When a Mgᵢ center in monoclinic ZrO₂ (P2₁/c) (Δμ_i = 0 for all elements, relative to the elemental phases) is calculated with rev-vdW-DF2 with HSE06 band edges (remark: a lower state may be missing; not checked against measurements), the defect formation energy with E_F halfway between the VBM and CBM is -0.72 eV and the thermodynamically stable charge state at E_F = E_VBM + E_g/2 is 2 e.
We ran HSE on the (F_O + N_O) complex in monoclinic HfO₂ (charge +1, spin 1/2, on the O site with 3 Hf at a mean 2.08 Å and the O site with 3 Hf at a mean 2.08 Å, about C1 symmetry, nucleus: Hf with 6 O at 2.03 to 2.24 Å and 1 N at 2.18 Å, 2.18 Å from the atom with the most spin) (remark: this charge is never the stable one; the isotropic part lacks core polarization) and found that its ¹⁷⁷Hf principal hyperfine coupling constant (smallest in magnitude) is -18.6 MHz, its ¹⁷⁷Hf A-tensor eigenvalue of intermediate magnitude is -18.9 MHz and its ¹⁷⁷Hf A-tensor eigenvalue of largest magnitude is -20.4 MHz.
We ran r²SCAN on substitutional vanadium adjacent to a monovacancy in face-centered cubic Au (ground-state configuration along the migration path) (remark: a doubtful electronic state) and found that its on-site magnetic moment of the solute is 2.5 μ_B and its change in total magnetic moment due to the defect is 3.2 μ_B.
We ran r2SCAN+rVV10 on rev-vdW-DF2 geometries on an ordered monolayer of the alkyne C10H18 (Si-H* + R-C≡CH → Si-CH=CHR*, R = octyl) on H-terminated Si(111) (one H per surface Si atom) (grafting density 5.21 molecules/nm², 2 per simulation cell) (remark: this kind of calculation missed its lab check; such changes were mostly too negative) and found that its ΔWF upon coating (vacuum-level offset, band bending not included) is -1.17 eV.